First-principles data

monoclinic ordered Ta<sub>0.375</sub>Nb<sub>0.625</sub>N (Pm) by r²SCAN -> electronic DOS in a window of about ±0.4 eV centered on the Fermi energy 0.169 states/eV per atom
tetragonal RhVHf<sub>2</sub> (P4/mmm), P4/mmm-type order, 33% pairs of dissimilar atoms by PBEsol -> electronic DOS in a window of about ±0.4 eV centered on the Fermi energy 1.055 states/eV per atom
cubic titanium(IV) telluride (TiTe<sub>2</sub>) (Fd-3m) by LDA -> electronic DOS in a window of about ±0.4 eV centered on the Fermi energy 0.518 states/eV per atom
trigonal In<sub>4</sub>Cu<sub>3</sub>Ni<sub>5</sub> (P3m1), -1% axial strain in the [0001] direction by LDA -> electronic DOS in a window of about ±0.4 eV centered on the Fermi energy 0.541 states/eV per atom
orthorhombic NiCo (Imma) by BLYP -> electronic DOS in a window of about ±0.4 eV centered on the Fermi energy 1.153 states/eV per atom, spin polarization near the Fermi level -68.95 %, largest atomic spin magnetic moment 1.600 μ_B [expt.: NiCo (Fm-3m): ordered moment 1.8 μB (for Co, neutron diffraction)]
Sn2Si4C5Ge (Pm), -1.2% uniaxial strain along [100] by LDA -> electronic DOS in a window of about ±0.4 eV centered on the Fermi energy 0.097 states/eV per atom
filled skutterudite Ru<sub>4</sub>LaP<sub>12</sub>, (111)-plane biaxial strain: -2.4% by PBEsol -> electronic DOS in a window of about ±0.4 eV centered on the Fermi energy 0.194 states/eV per atom, strain energy per atom 20.60 meV per atom, mean biaxial stress (tension positive) -9.291 GPa
Sn5SbAs6 (Cm), +1% biaxial strain in the (100) plane by SCAN -> electronic DOS in a window of about ±0.4 eV centered on the Fermi energy 0.369 states/eV per atom
orthorhombic Ru<sub>3</sub>TaTi<sub>2</sub> (Cmmm), shear strain of +1.5% between the [001] and [100] directions by PBEsol (remark: doubtful) -> electronic DOS in a window of about ±0.4 eV centered on the Fermi energy 0.578 states/eV per atom
monoclinic Al<sub>4</sub>Cu<sub>3</sub>NiTi<sub>4</sub> (Pm), (001)-plane biaxial strain: -0.75% by PBE -> electronic DOS in a window of about ±0.4 eV centered on the Fermi energy 0.834 states/eV per atom, spin polarization near the Fermi level 2.91 %, largest atomic spin magnetic moment 0.809 μ_B, strain energy per atom 1.491 meV per atom, mean biaxial stress (tension positive) -2.039 GPa
FeN (I4/mmm) by PBE -> electronic DOS in a window of about ±0.4 eV centered on the Fermi energy 1.024 states/eV per atom, largest atomic spin magnetic moment 2.312 μ_B
Sn6C5Ge (P3m1) by LDA (remark: doubtful) -> electronic DOS in a window of about ±0.4 eV centered on the Fermi energy 0.198 states/eV per atom
orthorhombic MoZr<sub>2</sub>HfB<sub>8</sub> (Pmmm) by PBEsol -> electronic DOS in a window of about ±0.4 eV centered on the Fermi energy 0.246 states/eV per atom
NbWHf2O8 (Cm), on the lattice of NbWTi2O8 by r2SCAN+D3(BJ)-ATM -> electronic DOS in a window of about ±0.4 eV centered on the Fermi energy 0.147 states/eV per atom
orthorhombic Mo<sub>2</sub>WTaSe<sub>8</sub> (Pmm2), (010)-plane biaxial strain: +2.25% by r2SCAN+D3(BJ) -> electronic DOS in a window of about ±0.4 eV centered on the Fermi energy 0.223 states/eV per atom, strain energy per atom 13.87 meV per atom, mean biaxial stress (tension positive) 4.691 GPa
orthorhombic ordered Ta<sub>0.25</sub>Nb<sub>0.75</sub>Se<sub>2</sub> (Cmmm) by PBEsol -> electronic DOS in a window of about ±0.4 eV centered on the Fermi energy 0.589 states/eV per atom
Ge2Si9C (P3m1), +0.8% biaxial strain in the (0001) plane by LAK -> electronic DOS in a window of about ±0.4 eV centered on the Fermi energy 0.041 states/eV per atom
hexagonal Rh<sub>5</sub>B<sub>4</sub> (P6<sub>3</sub>/mmc), at p = 10 GPa by PBEsol (remark: doubtful) -> electronic DOS in a window of about ±0.4 eV centered on the Fermi energy 0.311 states/eV per atom
trigonal Al<sub>6</sub>Zr<sub>10</sub>O (P-31m) by LDA -> electronic DOS in a window of about ±0.4 eV centered on the Fermi energy 0.867 states/eV per atom
monoclinic Mo<sub>3</sub>NbN<sub>4</sub> (C2/m), (010)-plane biaxial strain: +1% by r²SCAN -> electronic DOS in a window of about ±0.4 eV centered on the Fermi energy 0.435 states/eV per atom
monoclinic RuTaS<sub>4</sub> (P2<sub>1</sub>/c), at p = 5 GPa by WC -> electronic DOS in a window of about ±0.4 eV centered on the Fermi energy 0.481 states/eV per atom
ZrTiNb4N6 (C2) by LDA -> electronic DOS in a window of about ±0.4 eV centered on the Fermi energy 0.385 states/eV per atom
HfCo6Ge4Si2 (P-6m2) by r²SCAN -> electronic DOS in a window of about ±0.4 eV centered on the Fermi energy 0.546 states/eV per atom
HfZrTaN3 (P21/m) by LDA -> electronic DOS in a window of about ±0.4 eV centered on the Fermi energy 0.348 states/eV per atom
Pt2NiAg2Cu7 (Pmm2), +2% biaxial strain in the (001) plane by RPBE -> electronic DOS in a window of about ±0.4 eV centered on the Fermi energy 0.444 states/eV per atom
WMoN2 (P-6m2) by r²SCAN -> electronic DOS in a window of about ±0.4 eV centered on the Fermi energy 0.360 states/eV per atom, ΔE relative to the P3m1 ordered structure (6% unlike pairs) -3.342 meV per atom
monoclinic V<sub>3</sub>Ti<sub>4</sub>N<sub>7</sub> (C2/m), +2% axial strain in the [100] direction by TPSS -> electronic DOS in a window of about ±0.4 eV centered on the Fermi energy 0.481 states/eV per atom
trigonal Cu<sub>2</sub>Ni<sub>4</sub>PtCo (P3m1), at p = 5 GPa by PBEsol -> electronic DOS in a window of about ±0.4 eV centered on the Fermi energy 1.203 states/eV per atom, spin polarization near the Fermi level -60.02 %, largest atomic spin magnetic moment 1.690 μ_B
trigonal ordered Hf<sub>0.2</sub>Ti<sub>0.8</sub>Se<sub>2</sub> (P-3m1), (0001)-plane biaxial strain: +1.6% by PBE+D3(BJ) (remark: doubtful: the average over energy may be far from the value at the Fermi level itself, and can even change the other way) -> electronic DOS in a window of about ±0.4 eV centered on the Fermi energy 0.292 states/eV per atom
NbW3S7Se (Pm), +2% uniaxial strain along [100], other dimensions held by GFN1-xTB (tight binding) -> electronic DOS in a window of about ±0.4 eV centered on the Fermi energy 0.330 states/eV per atom, strain energy per atom 3.663 meV per atom, tension-positive uniaxial stress 3.188 GPa
tetragonal Fe<sub>2</sub>CoSr<sub>3</sub>O<sub>6</sub> (P4/mmm) by PBE (remark: doubtful) -> electronic DOS in a window of about ±0.4 eV centered on the Fermi energy 0.564 states/eV per atom
orthorhombic FeAuSe<sub>2</sub> (Amm2) by PBE -> electronic DOS in a window of about ±0.4 eV centered on the Fermi energy 0.590 states/eV per atom, spin polarization near the Fermi level -55.95 %, largest atomic spin magnetic moment 3.265 μ_B